Simulation summary

Calculations on a boron–hydrogen defect pair (B_Si–Hᵢ) in alpha-quartz SiO₂ [P3₂21] (charge +1, spin 1/2, about C1 symmetry, nucleus: O with 1 B at 1.37 Å and 1 Si at 1.63 Å, 2.38 Å from the atom with the most spin) with PBEsol on HSE06 geometries (remark: HSE06, which gave the structure, may spread the hole too far) yield a ¹⁷O isotropic hyperfine coupling constant of -4.89 MHz, an axial component of the ¹⁷O hyperfine tensor, (A∥ − A_iso)/2 of -9.08 MHz, an oxygen-17 quadrupole coupling constant (QCC) of -5.80 MHz and a net spin within the atom's Voronoi cell of 0.056 electrons.
With r2SCAN on HSE06 geometries, we obtain for phosphorus replacing hafnium (PHf) in monoclinic HfO₂ [P2₁/c] (charge 0, spin 1/2, about C1 symmetry, nucleus: O with 1 P at 1.57 Å and 2 Hf at 2.21 to 2.29 Å, 1.57 Å from the atom with the most spin) (remark: this charge is never the stable one; in a test radical the isotropic part was over 25% off the all-electron value) a ¹⁷O isotropic hyperfine coupling constant of -50.6 MHz and an axial component of the ¹⁷O hyperfine tensor, (A∥ − A_iso)/2 of -15.0 MHz.
Calculations on a vacancy of Al in alpha-Al2O3 [R-3c] (charge +3, spin 2, about C1 symmetry, nucleus: O with 3 Al at 1.84 to 1.94 Å, 2.73 Å from the atom with the most spin) with PBEsol on HSE06 geometries (remark: a lower, rearranged state exists; the state is in doubt; the ground state is unsure) yield a ¹⁷O isotropic hyperfine coupling constant of -6.66 MHz, an axial component of the ¹⁷O hyperfine tensor, (A∥ − A_iso)/2 of -21.4 MHz, an oxygen-17 quadrupole coupling constant (QCC) of -7.27 MHz and a net spin within the atom's Voronoi cell of 0.548 electrons.